When Ge on Al's site next to interstitial N in wurtzite AlN (P63mc) (charge +1, spin 1/2, about Cs symmetry, nucleus: Al with 5 N at 1.91 to 2.22 Å, 3.22 Å from the atom with the most spin) is calculated with r²SCAN on HSE06 geometries, the quadrupole coupling eQVzz/h of ²⁷Al is -4.91 MHz and the net spin on the atom (in its Voronoi cell) is -0.004 electrons.